Calculated properties

When Ba<sub>2</sub>GaO<sub>3</sub>Br (P4/nmm) is calculated with r2SCAN+D3(BJ) (remark: without LO-TO splitting), the highest-frequency Γ mode without LO–TO splitting is 611 cm^-1. When Re<sub>2</sub>S<sub>2</sub>SeTe (P3m1) is calculated with r2SCAN+rVV10 (remark: without LO-TO splitting), the highest-frequency Γ mode without LO–TO splitting is 392 cm^-1. When TaNbRu<sub>3</sub> (Cmcm) is calculated with DFT (PBEsol) (remark: without LO-TO splitting), the highest-frequency Γ mode without LO–TO splitting is 247 cm^-1. We ran PET-OMAD-S (machine-learned potential) on LaPtGaN (P4/nmm) (remark: without LO-TO splitting) and found that its highest-frequency Γ mode without LO–TO splitting is 632 cm^-1. We ran r2SCAN+D3(BJ) on YFCl2 (P63/mmc) (on the lattice of YFBr2) (remark: without LO-TO splitting) and found that its highest-frequency Γ mode without LO–TO splitting is 367 cm^-1. When YFe<sub>2</sub>Ga<sub>2</sub>C (P4/mmm) (ε<sub>biax</sub> = +3% in the (001) plane) is calculated with DFT (PBEsol) (remark: without LO-TO splitting), the highest-frequency Γ mode without LO–TO splitting is 437 cm^-1. We ran DFT (r2SCAN) on AlGa<sub>2</sub>P<sub>2</sub>Sb (Cm) (remark: without LO-TO splitting) and found that its highest-frequency Γ mode without LO–TO splitting is 428 cm^-1. When CaRh3InGe (P-6m2) is calculated with PET-MAD-S 1.6 (machine-learned potential) (remark: without LO-TO splitting), the highest-frequency Γ mode without LO–TO splitting is 262 cm^-1. When cuprous cyanide (P6mm) is calculated with rev-vdW-DF2 (remark: without LO-TO splitting), the highest-frequency Γ mode without LO–TO splitting is 2227 cm^-1. When Ti2ZnN (P63/mmc) (+2.4% uniaxial strain along [1-100]) is calculated with DFT (PBEsol) (remark: without LO-TO splitting), the highest-frequency Γ mode without LO–TO splitting is 634 cm^-1. We ran PET-OMat-S (machine-learned potential) on CuInBi (P6<sub>3</sub>mc) (remark: without LO-TO splitting) and found that its highest-frequency Γ mode without LO–TO splitting is 138 cm^-1. We ran DFT (PBEsol) on In<sub>2</sub>CuGa<sub>3</sub>O<sub>6</sub> (C2/m) (ε<sub>biax</sub> = -1.5% in the (001) plane) (remark: without LO-TO splitting) and found that its highest-frequency Γ mode without LO–TO splitting is 635 cm^-1. When In<sub>5</sub>P<sub>2</sub>AsSb<sub>2</sub> (I-4m2) is calculated with PET-MAD-S 1.6 (machine-learned potential) (remark: without LO-TO splitting), the highest-frequency Γ mode without LO–TO splitting is 303 cm^-1. When CaCdZn<sub>5</sub>Se<sub>7</sub> (R3m) is calculated with PET-OMat-S (machine-learned potential) (remark: without LO-TO splitting), the highest-frequency Γ mode without LO–TO splitting is 271 cm^-1. When Al<sub>3</sub>P<sub>2</sub>N (P-4m2) is calculated with DFT (PBEsol) (remark: without LO-TO splitting), the highest-frequency Γ mode without LO–TO splitting is 595 cm^-1. We ran hybrid DFT (HSE06) on Ta2CrIr (P4/mmm) (-3.6% biaxial strain in the (001) plane) (remark: without LO-TO splitting) and found that its highest-frequency Γ mode without LO–TO splitting is 298 cm^-1. We ran SevenNet-l3i5 (machine-learned potential) on MgBeZn<sub>2</sub>O<sub>4</sub> (I-42m) (remark: without LO-TO splitting) and found that its highest-frequency Γ mode without LO–TO splitting is 637 cm^-1. We ran DFT (PBEsol) on ordered W<sub>0.25</sub>Mo<sub>0.75</sub>C (Pmm2) (remark: without LO-TO splitting) and found that its highest-frequency Γ mode without LO–TO splitting is 688 cm^-1. We ran PET-OMAD-S (machine-learned potential) on InGaAl2P4 (P-42m) (remark: without LO-TO splitting) and found that its highest-frequency Γ mode without LO–TO splitting is 416 cm^-1. We ran DFT (r2SCAN) on TiSi4C5 (I-4) (+3.6% biaxial strain in the (001) plane, other dimensions held) (remark: without LO-TO splitting) and found that its highest-frequency Γ mode without LO–TO splitting is 751 cm^-1. When Ni<sub>4</sub>BC (P4/mmm) (in the unit cell of Ag<sub>4</sub>BC) is calculated with hybrid DFT (HSE06) (remark: without LO-TO splitting), the highest-frequency Γ mode without LO–TO splitting is 180 cm^-1. When In<sub>2</sub>GaAl<sub>3</sub>Sb<sub>6</sub> (P3m1) is calculated with PET-OMat-S (machine-learned potential) (remark: without LO-TO splitting), the highest-frequency Γ mode without LO–TO splitting is 307 cm^-1. When NiCu<sub>2</sub>Al (P4/mmm) is calculated with DFT (LDA) (remark: without LO-TO splitting), the highest-frequency Γ mode without LO–TO splitting is 333 cm^-1. When HfCo<sub>2</sub>Cu (P4/mmm) is calculated with DFT (PBEsol) (remark: without LO-TO splitting), the highest-frequency Γ mode without LO–TO splitting is 253 cm^-1.